{"formula": "NiCO5", "sg": "P1", "case": "2D sheet, 1 ML", "xc": "LDA+U", "remark": "doubtful: the run may have ended in a false, metastable or unconverged electronic or spin state", "electron band mass [m0]": 1.85}
{"formula": "InGaAl3Sb5", "sg": "R3m", "xc": "DFT (r2SCAN)", "electron band mass [m0]": 0.07}
{"formula": "ordered AlP0.6As0.4", "sg": "C2", "xc": "DFT (LDA)", "remark": "doubtful", "electron band mass [m0]": 0.32}
{"formula": "Ga3BP4", "sg": "Pmm2", "xc": "DFT-PBEsol", "electron band mass [m0]": 0.38}
{"formula": "Al2GaB2N5", "sg": "Imm2", "xc": "DFT (r2SCAN)", "electron band mass [m0]": 0.42}
{"formula": "ordered Cs1.5Rb0.5CdSnTe4", "sg": "P222", "xc": "DFT (LDA)", "electron band mass [m0]": 0.37}
{"formula": "ordered Sn0.5Ge0.5TeS", "sg": "C2", "xc": "DFT (r2SCAN)", "electron band mass [m0]": 0.39}
{"formula": "aluminum selenide Al2Se5", "sg": "C2/m", "case": "2D sheet, 1 ML", "xc": "r²SCAN+D3(BJ)", "electron band mass [m0]": 0.32}
{"formula": "yttrium hafnium zirconium oxide Y4HfZr2O12", "sg": "P-1", "xc": "DFT-PBEsol", "electron band mass [m0]": 1.83}
{"formula": "InAl2P2As", "sg": "P63mc", "xc": "DFT (LDA)", "electron band mass [m0]": 0.31}
{"formula": "TiZr2S3Se3", "sg": "Cm", "xc": "r²SCAN+D3(BJ)", "remark": "doubtful", "electron band mass [m0]": 0.69}
{"formula": "TiZnNa2SSe3", "sg": "Cm", "xc": "DFT (r2SCAN)", "remark": "doubtful", "electron band mass [m0]": 0.89}
{"formula": "AlCuSTe", "sg": "Cc", "xc": "DFT (r2SCAN)", "remark": "doubtful", "electron band mass [m0]": 0.25}
{"formula": "Po2Bi2S", "sg": "R-3m", "case": "sheet, 2 layers", "xc": "r²SCAN+D3(BJ)", "electron band mass [m0]": 0.06}
{"formula": "titanium trisulfide", "sg": "Cmcm", "xc": "r²SCAN+D3(BJ)", "electron band mass [m0]": 0.84}
{"formula": "calcium lead bromide Ca2PbBr6", "sg": "C2/m", "xc": "rVV10", "electron band mass [m0]": 0.77}
{"formula": "Li4OBrCl", "sg": "Cmcm", "xc": "DFT (r2SCAN)", "electron band mass [m0]": 0.51}
{"formula": "platinum palladium sulfide PtPdS4", "sg": "C2/m", "xc": "r²SCAN+D3(BJ)", "electron band mass [m0]": 0.53}
{"formula": "ordered Zn0.5Cd0.5SiAs2", "sg": "I-4", "xc": "GLLB-SC", "electron band mass [m0]": 0.09}
{"formula": "rubidium silver gold hydride Rb2AgAuH6", "sg": "I4/mmm", "xc": "WC", "electron band mass [m0]": 0.77}
{"formula": "SrCaRuH6", "sg": "F-43m", "xc": "GLLB-SC", "electron band mass [m0]": 0.70}
{"formula": "Cd3ZnSTe3", "sg": "R3m", "xc": "DFT (LDA)", "remark": "doubtful: the gap is so narrow that the bands may be inverted", "electron band mass [m0]": 0.04}
{"formula": "ordered In0.5Ga0.5B2As3", "sg": "Cm", "xc": "DFT (r2SCAN)", "remark": "doubtful", "electron band mass [m0]": 0.28}
{"formula": "lutetium niobate", "sg": "I41/amd", "xc": "DFT-PBEsol", "electron band mass [m0]": 0.97}
{"formula": "Sr-Ca-Sn compound SrCaSn", "sg": "F-43m", "xc": "DFT-PBEsol", "electron band mass [m0]": 0.44}
{"formula": "ZnMgGeSi2O8", "sg": "Cm", "xc": "DFT-PBEsol", "electron band mass [m0]": 0.38}
{"formula": "γ-indium monoselenide", "case": "2D sheet, N = 3 layers", "xc": "SCAN+rVV10", "electron band mass [m0]": 0.16}
{"formula": "Hf2AgCuK2S6", "sg": "Amm2", "xc": "DFT (r2SCAN)", "remark": "doubtful", "electron band mass [m0]": 0.75}
{"formula": "scandium indium telluride ScInTe3", "sg": "Cmc21", "case": "2D sheet, N = 2 layers", "xc": "DFT (LDA)", "electron band mass [m0]": 0.29}
{"formula": "ordered Cs0.5K0.5NaTe0.5Se0.5", "sg": "Pm", "xc": "DFT (r2SCAN)", "electron band mass [m0]": 0.27}
{"formula": "tin gold fluoride SnAu2F8", "sg": "P-1", "xc": "r²SCAN+D3(BJ)-ATM", "remark": "doubtful", "electron band mass [m0]": 3.66}
{"formula": "magnesium cadmium zinc telluride MgCdZnTe3", "sg": "Imm2", "xc": "DFT-PBEsol", "electron band mass [m0]": 0.10}